Q: What does r²SCAN+D4+SOC give for monoclinic Au₄Ag₂Li₂Cd in C2/m (remark: doubtful: it includes the strain energy of another functional's geometry)?
A: The energy of mixing from Au4Ag2Li3 and Au4Ag2Cd3 in the C2/m structure is -11.57 meV/atom.